Simulation summary

aluminum vanadate (AlVO4) [I-4], Mo(V) center, growth conditions most conducive to defect formation | r2SCAN with HSE06 band edges (remark: further charges may be stable) | E_f(q = +1, E_F = E_VBM) -1.83 eV | E_f(q = 0, E_F = E_VBM) 1.90 eV
TlDySe2 [R-3m], Zr on Dy's site | hybrid DFT (HSE06) (remark: 4f levels left out) | charge-state transition level (+1/0) referenced to the VBM 1.02 eV | charge-state transition level (+1/0) under the CBM 0.68 eV | charge-state transition level (0/-1) referenced to the VBM 1.52 eV | charge-state transition level (0/-1) under the CBM 0.18 eV
Ce2AgO2S2 [P-3m1] | hybrid DFT (HSE06) | size of the largest magnetic moment inside any cerium atomic sphere 0.53 μ_B
MgFeIr4Ga2 [P4/mmm], Ir-193 Mossbauer data | DFT (r2SCAN) | quadrupolar splitting for Ir -0.17 mm/s | zz component of the Ir electric-field-gradient tensor in its principal axis system -1.05 ×10²¹ V/m² | asymmetry parameter of the electric field gradient at Ir 0.65
MnPt4Cu3 [I4/mmm] | DFT (r2SCAN) | zz component of the Pt electric-field-gradient tensor in its principal axis system 7.97 ×10²¹ V/m² | asymmetry parameter of the electric field gradient at Pt 0.14
HgH2S [C2/m] | r2SCAN+rVV10 | zz component of the Hg electric-field-gradient tensor in its principal axis system -4.04 ×10²¹ V/m² | asymmetry parameter of the electric field gradient at Hg 0.40 | abs(C_Q) for Hg 37.8 MHz | max. NQR freq. (Hg) 19.4 MHz
MnPdS4 [Imma] | DFT (r2SCAN) | antiferromagnetic ordering temperature 101 K | MFA critical temperature T_c 154 K | Θ_CW -37 K | spin wave (SW) bandwidth W_SW 50 meV | maximum magnon velocity v_max 12 km/s | minimum spin-wave velocity 6.9 km/s
SrMnRuAs2 [I-4m2] | r2SCAN + spin-orbit coupling | MAE density 0.34 MJ/m³ | magneto-crystalline anisotropy energy E_MCA 0.21 meV per magnetic atom
zircon-type scandium phosphate, Hf(Sc) center, growth conditions most conducive to defect formation | r2SCAN with HSE06 band edges (remark: further charges may be stable) | defect formation enthalpy with the Fermi energy at midgap -0.54 eV
cubic AlAs(110) covered by TaN(10-10) (P-62m) | r2SCAN+rVV10 (remark: this method failed a lab check: work of separation) | W_sep 1.66 J m⁻²
HfCoIrZn [F-43m], Ir-193 Mossbauer data | DFT (r2SCAN) | quadrupolar splitting for Ir -0.30 mm/s | zz component of the Ir electric-field-gradient tensor in its principal axis system -1.94 ×10²¹ V/m² | asymmetry parameter of the electric field gradient at Ir 0.00
Ruddlesden–Popper Ba3Sn2O7, Ba(i) center, growth conditions most conducive to defect formation | r2SCAN with HSE06 band edges (remark: further charges may be stable) | defect formation enthalpy with the Fermi energy at midgap 2.97 eV
Ag4HfTe4 [I-42m] | r2SCAN + spin-orbit coupling | Seebeck coefficient at zero doping and T = 900 K 28 μV K⁻¹
Ba2InNbO6 [Fm-3m], N on O's site, in the growth that favours it most | r2SCAN with HSE06 band edges (remark: further charges may be stable) | E_f(q = +3, E_F = E_VBM) -1.42 eV | E_f(q = +2, E_F = E_VBM) -0.50 eV | E_f(q = +1, E_F = E_VBM) 1.20 eV
NbMn4P2 [P42/mnm] | r2SCAN + spin-orbit coupling | MAE density 0.46 MJ/m³ | magneto-crystalline anisotropy energy E_MCA 0.062 meV per magnetic atom
Co2AuSn4 [R-3m], Au-197 Mossbauer data | DFT (r2SCAN) | quadrupolar splitting for Au -3.32 mm/s | zz component of the Au electric-field-gradient tensor in its principal axis system -31.3 ×10²¹ V/m² | asymmetry parameter of the electric field gradient at Au 0.00
NaSrAuSe2 [P2/c], 197Au Mössbauer spectrum | r2SCAN+rVV10 | quadrupolar splitting for Au -5.37 mm/s | zz component of the Au electric-field-gradient tensor in its principal axis system -50.6 ×10²¹ V/m² | asymmetry parameter of the electric field gradient at Au 0.06
ordered Cu2Br0.5Cl2.5 [Pmmn] | r2SCAN+U | energy above the convex hull 28 meV atom⁻¹
CsVSe2S [P-1] | r2SCAN+rVV10 shifted to the HSE06 gap | RI (long-wavelength limit) 2.68 | high-frequency relative permittivity 7.28 | index of refraction n for 589 nm light 3.26 | long-wavelength birefringence 0.752 | optical anisotropy Δn (589 nm) 0.923 | direct absorption onset at α = 1 μm⁻¹ 1.60 eV
NiAu2Zn5 [I4/mmm], Au-197 Mossbauer data | DFT (r2SCAN) | quadrupolar splitting for Au -0.08 mm/s
Cu2MnGaTe4 [I-42m] | r2SCAN + spin-orbit coupling | MAE density 0.057 MJ/m³ | magneto-crystalline anisotropy energy E_MCA 0.077 meV per magnetic atom
lanthanum copper oxyselenide (LaCuOSe) [P4/nmm], electrons as charge carriers | HSE06 + spin-orbit coupling | thermopower at 300 K for a doping level of 1e+18 cm⁻³ -470 μV K⁻¹ | thermopower at 300 K for a doping level of 1e+19 cm⁻³ -277 μV K⁻¹ | thermopower at 300 K for a doping level of 1e+20 cm⁻³ -112 μV K⁻¹ | thermopower at 300 K for a doping level of 1e+21 cm⁻³ -41 μV K⁻¹
Hf2CuGe4 [Cmcm] | r2SCAN + spin-orbit coupling (remark: The undoped crystal's own electrons and holes change the coefficient by 10 μV/K or more up to 10²¹ per cm³ at 300 K, up to 10²¹ at 600 K and up to 10²¹ at 900 K, and the second set's often at heavier doping and lower temperature too. Those values hang on the overlap, and on giving electrons and holes the same relaxation time) | intrinsic b-axis thermopower at 300 K 3 μV K⁻¹ | intrinsic b-axis thermopower at 600 K 7 μV K⁻¹ | intrinsic b-axis thermopower at 900 K 16 μV K⁻¹
YV2Pd9 [P4/mmm] | DFT (r2SCAN) | mean Y Bader volume 12.9 Å^3 | mean V Bader volume 10.3 Å^3 | mean Pd Bader volume 16.8 Å^3